DFT results

Within rev-vdW-DF2, an adlayer of CO on Hf/N-terminated HfN(100) (1.03 nm² cell) is found to have a work function (7.8 per nm²) of 4.70 eV, a mean Bader charge per adsorbate (7.8 per nm²) of -0.31 e, a work function (9.7 per nm²) of 4.93 eV, a mean Bader charge per adsorbate (9.7 per nm²) of -0.30 e, a work function (10.7 per nm²) of 5.21 eV and a mean Bader charge per adsorbate (10.7 per nm²) of -0.31 e.

the reaction CH3CH* + O* → CH3C* + OH* on Ru(10-11) was studied in RPBE//rev-vdW-DF2 (remark: not checked against measurements), where its reaction energy (each species adsorbed separately) equals -0.20 eV.

the splitting of cyclo[CCH$_{2}$CHCHCHCH$_{2}$CH$_{2}$CH] into cyclo[CCHCH$_{2}$CH$_{2}$CHCHCHCH] and atomic hydrogen on silicon-terminated IrSi(011) (all species adsorbed, axes b < a < c) was studied in optB88-vdW//rev-vdW-DF2 (remark: not checked against measurements), where its reaction energy (each species adsorbed separately) equals 0.19 eV.

Within r2SCAN with a full core hole, an O atom (neighbours Ga at 1.90 Å (which has 5 O), In at 2.09 Å (5 O), In at 2.22 Å (6 O)) in amorphous multicomponent oxide with In, Ga and Zn cations in a mole ratio of 1:3:2 (defect-free, melt-quenched sample 2, broadened by 1 eV, energy scale aligned to the experimental peak of ZnO) (remark: such values missed their lab check; a learned potential made the glass) is found to have an onset of the O K-edge absorption (where the cross-section reaches 0.25 Mb) of 531.48 eV, a centroid of the O K-edge absorption (over 528 to 548 eV) of 538.63 eV, a peak energy of the O K-edge absorption (1st of 4 peaks) of 533.1 eV, a peak energy of the O K-edge absorption (2nd of 4 peaks) of 541.3 eV, a peak energy of the O K-edge absorption (3rd of 4 peaks) of 543.4 eV and a peak energy of the O K-edge absorption (4th of 4 peaks) of 546.2 eV.

one F atom replacing one Si atom 4.4 Å under the Si-terminated (112) face of MoSi$_{2}$ in its tetragonal form was studied in rev-vdW-DF2 (remark: this method missed its lab check on pure metals), where its substitution energy (F taken from gaseous HF minus ½ H2, Si returned to solid Si) equals 3.34 eV.

initially bare NiAl(110), after adsorbing 8.7 H per nm² (0.92 nm² cell) was studied in r2SCAN+rVV10, where its mean Bader charge (added H bonded to 1 Al and 2 Ni) equals -0.46 e, its mean H-Ni bond length (added H bonded to 1 Al and 2 Ni) equals 1.713 Å and its mean H-Al bond length (added H bonded to 1 Al and 2 Ni) equals 1.993 Å.

A Cl atom (in Cl3Ga; bonded to Ga, and to Si of the surface) of reacted GaCl3 (inserted into a surface Si-Si bond) on (2×1)-reconstructed Si(100) surface with each dimer atom capped by one H (coverage = 0.85/nm2) was studied in r2SCAN ΔSCF on r2SCAN+rVV10 geometries (remark: its lab check passed, but had no case like this; other products may be lower), where its core-level Cl 2p3/2 binding energy (from the vacuum level of the adsorbate-free surface, calibrated to one measured line) equals 204.46 eV.

MoF$_{6}$ on β-Si$_{3}$N$_{4}$(0001) with 6.0 F and 6.0 NH per nm² (adsorbed as the whole molecule, 0.67 per square nanometre) was studied in r2SCAN+rVV10 (remark: not checked against measurements; the gap nearly closes, so it's sensitive to the cell and method), where its adsorption energy (negative if bound) equals -0.40 eV.

Within CCSD(T)-corrected RPA+rSE//r2SCAN+rVV10, H$_{2}$O/α-cristobalite SiO$_{2}$(101) with 4.9 Si–CH$_{3}$ nm⁻² (adsorbed as the whole molecule, 0.61 per square nanometre) (remark: not checked against measurements) is found to have an adsorption energy (negative if bound) of -0.32 eV.

the gas-phase dissociative ionization e⁻ + Zr(SiMe3)Cl3 → Zr(SiMe3)Cl2⁺ (rearranged) + Cl + 2 e⁻ was studied in PBE0-D3(BJ)//ωB97X-D3(BJ) (remark: not checked against measurements), where its thermochemical threshold energy at 0 K equals 11.36 eV.

Within r2SCAN+rVV10//rev-vdW-DF2, Hacac adsorbed on Al-terminated θ-CuAl2(001) (Hacac: acetylacetone (enol)) (remark: the same calculation in rev-vdW-DF2 missed its lab check on binding energies) is found to have a harmonic free energy of adsorption at 10 Pa (200 °C) of -0.59 eV, a harmonic free energy of adsorption at 10 Pa (300 °C) of -0.28 eV and a harmonic free energy of adsorption at 10 Pa (400 °C) of 0.03 eV.

an additional O atom in a-Ta$_{50}$Si$_{20}$N$_{30}$ (single-cell value without ZPE, topmost saddle of the optimal percolation path, neighbors Ta (2.02 Å), Ta (2.17 Å), Ta (2.27 Å)) was studied in PBEsol on rescaled r2SCAN geometries (remark: not checked against measurements; the glass itself settled at a site, which makes this unsure; for H in metallic glasses such barriers are mostly above the measured ones; a learned potential made the glass), where its activation energy of diffusion equals 1.86 eV.